Calculated properties

The (10-11) surface of FeNi6 in R-3 (12.3 Å film) was studied in HISS, where its density of electronic states g(E) within roughly 0.2 eV on either side of the Fermi level equals 0.208 states/eV per atom, its electron spin polarization in an energy window around EF equals -9.07 % and its maximum local spin moment equals 3.316 μB.
A silicon-for-sulfur substitution in stannite-type copper cadmium tin sulfide (1/16 substitution) was studied in HSE, where its energy of substitution equals 3.5 eV.